DFT results

transition structure for formation of MoO₂ClF and SiCl₃F via gas-phase ligand exchange of MoO₂F₂ with SiCl₄, singlet reaction channel by ωB97X-D3(BJ) => Mo-F distance (breaking bond) 2.16 Å, Mo-F Mayer bond order (breaking bond) 0.27, Si-Cl distance (breaking bond) 2.33 Å, Si-Cl Mayer bond order (breaking bond) 0.63, Mo-Cl distance (forming bond) 2.43 Å, Mo-Cl Mayer bond order (forming bond) 0.65
the product complex of the gas-phase protolysis TaCp(CO)4 + HCl → TaCl(CO)4 + CpH, singlet by ωB97X-D3(BJ) => entropy at 298 K and 1 bar relative to the separated reactants -145.8 J/(mol K), total Hirshfeld charge on the first reactant's atoms 0.26 e
wurtzite ZnO(0001) fluorinated with 5.6 bridging F nm⁻², etch step *ZnF + *O + HF(g) + HF(g) → *ZnF-F + *O-H + HF(g), where F is shared with Zn and Zn (HF splitting its H-F bond over ZnF and O, with a second HF as the proton's relay), O–Zn = 1.95/2.01/2.04/2.05 Å for one O of the site before the step, 1.08 nm² supercell by r2SCAN+rVV10 (remark: the polar slab has an unscreened field) => change in the cell's outward dipole (after the step, with any gaseous product gone, from the surface before the step) -0.06 e Å
reaction Ru(Me-amd)2(CO)2* → Ru(Me-amd)2(CO)* + CO* on Ru(0001) precovered with 5.0 CH3 per nm², 1.59 nm² cell, Me-amd: N,N'-dimethylacetamidinate by optB88-vdW//rev-vdW-DF2 (remark: the same calculation in rev-vdW-DF2 missed its lab check on clean surfaces' barriers; the clean surface was searched harder than the layer; it binds differently on the clean surface) => energy of the transition state less that on the clean surface, both relative to the gas 2.49 eV
interstitial O near the interface of amorphous HfO2 on amorphous InGaZn4O7, 0.5 Å into the amorphous InGaZn4O7 from interface 1, bonded to 1 Ga + 1 In + 2 Zn at charge 0, bonded to 1 Ga + 1 In + 2 Zn at charge -2 by HSE (remark: one site in one model; includes a wider rearrangement of the stack; the defect moves or rebonds away from this site; this method missed its lab check) => effective correlation energy U (charge -1) -0.56 eV
gallium zinc oxide (amorphous, 1 Ga per 2 Zn), Ga atom (bonded to 4 O; 3.24 Å from the defect) at interstitial H (charge -1; as H on metal; nearest metals Zn at 1.6 Å, Zn at 2.0 Å, Zn at 2.4 Å, Ga at 2.5 Å and Ga at 2.9 Å) by HSE06 on r2SCAN geometries (remark: such values missed their lab check; a learned potential made the glass; usually not the lowest form at this charge; includes a lasting rearrangement of the glass; the sign means little, as η is near 1) => quadrupole coupling C_Q of ⁷¹Ga 13.5 MHz
m-ZrO₂, Y-on-Zr substitution adjacent to an Y-on-Zr substitution, charge -1, spin 1/2, about C1 symmetry, nucleus: Zr with 7 O at 2.06 to 2.24 Å, 2.12 Å from the atom with the most spin by r2SCAN on HSE06 geometries (remark: this charge is never the stable one; the isotropic part is numerically unsure by about 3 MHz; the isotropic part lacks core polarization; in a test radical the isotropic part was over 25% off the all-electron value) => isotropic ⁹¹Zr hyperfine coupling a 11.2 MHz
an O vacancy near the interface of amorphous Al2O3 on bixbyite In2O3(001), 1.1 Å into the amorphous Al2O3 from interface 2, at a site bonded to 3 Al + 1 In by HSE (remark: one site in one model) => net spin moment (charge state +2) 0.00 μB, shortest distance across the vacancy, Al-Al (charge state +2) 3.07 Å
indium zinc oxide (amorphous, 2 In per 1 Zn), O atom (bonded to 3 In and 1 Zn; 3.70 Å from the defect) at interstitial H (charge +1; as a hydroxyl; nearest metals Zn at 2.4 Å, Zn at 2.5 Å, Zn at 2.5 Å, In at 2.8 Å and Zn at 2.9 Å) by r²SCAN (remark: not checked against measurements; a learned potential made the glass; without the cell's charged background, about 0.2 eV higher per unit of positive charge; with the core hole its sign may differ) => initial-state O 1s binding-energy shift (relative to its element's mean in the defect-free film) 0.33 eV, initial-state O 1s binding-energy shift (relative to the same atom without the defect) 0.00 eV
zinc blende ZnS, fully relaxed cell by HSE06 on r2SCAN+rVV10 geometries (remark: not checked against measurements) => highest filled level relative to the wurtzite phase's (aligned at the anions) -0.02 eV, lowest empty level relative to the wurtzite phase's (aligned at the anions) -0.08 eV
alpha-quartz GeO₂ (P3₁21, #152), Al-on-Ge substitution adjacent to a P-on-Ge substitution, charge 0, C1 symmetry, local vibrational mode: the 4th highest of 12, mainly a stretch of O-P by r²SCAN (remark: its lab check passed, but had no case like this; may lie within the host's longitudinal optical band) => isotope shift of the harmonic wavenumber (¹⁸O in place of ¹⁶O at an O 1.56 Å from the defect's P) -35.7 cm-1
Al2 Pt1 (Fm3̄m, #225), interstitial F diffusion by r2SCAN+rVV10 on rescaled r2SCAN geometries (remark: not checked against measurements; the lowest interstitial has a host atom off its site, which may take a high barrier to reach; in the undisturbed crystal it would dissolve less, bind to vacancies more strongly and perhaps move faster; an unconverged hop may be higher; reaching this path from the most stable site may cost more) => migration barrier for diffusion in three dimensions (without zero-point energy) 0.85 eV, migration barrier for diffusion in three dimensions (with zero-point energy from r2SCAN) 0.83 eV